First-principles data

amorphous Si3N4 with 4.3×10¹⁴ cm⁻² NH2 and 4.3×10¹⁴ cm⁻² NH, reaction [C5H7O2]* + Mo(CO)6 → [C5H7O2]Mo(CO)5* + CO at a full inhibitor layer of acetylacetone (enol) (bound by Hacac + NH2* → C5H7O2* + NH3; 3.4 per nm²), supercell area of 1.16 nm² by r²SCAN+rVV10 (remark: one patch of a glass that a learned potential made; the slab has a lower form) => dTS(Mo–O), reacting atoms 2.73 Å, dTS(Mo–C), reacting atoms 2.81 Å
bare amorphous HfO2, reaction MoO2Cl2 → MoO2Cl* + Cl* at a full inhibitor layer of butanethiol (bound by BuSH → C4H9S* + H*; 0.8 per nm²), 1.19 nm² cell by r²SCAN+rVV10 (remark: an unconfirmed saddle; one patch of a glass that a learned potential made) => dTS(Mo–O), reacting atoms 2.03 Å, dTS(Cl–Hf), reacting atoms 3.09 Å, dTS(Mo–Cl), reacting atoms 2.38 Å, dTS(O–Hf), reacting atoms 2.10 Å